Computed values

When orthorhombic InPbBr$_{3}$ (space group No. 63) is calculated with HSE06 with spin-orbit coupling, the band gap with spin-orbit coupling in HSE06 is 2.16 eV, the spin splitting at the valence edge in HSE06 is 0.000 meV, the Rashba coefficient of the valence edge in HSE06 is 0.00 eV Å, the spin splitting at the conduction edge in HSE06 is 0.000 meV, the Rashba coefficient of the conduction edge in HSE06 is 0.00 eV Å and the valley splitting of the valence edge in HSE06 is 0.000 meV. When rhombohedral Ba$_{3}$S$_{2}$F$_{2}$ (space group No. 166) is calculated with HSE06 with spin-orbit coupling, the band gap with spin-orbit coupling in HSE06 is 3.78 eV, the spin splitting at the valence edge in HSE06 is 0.000 meV, the Rashba coefficient of the valence edge in HSE06 is 0.00 eV Å, the spin splitting at the conduction edge in HSE06 is 0.000 meV, the Rashba coefficient of the conduction edge in HSE06 is 0.00 eV Å and the valley splitting of the valence edge in HSE06 is 0.000 meV.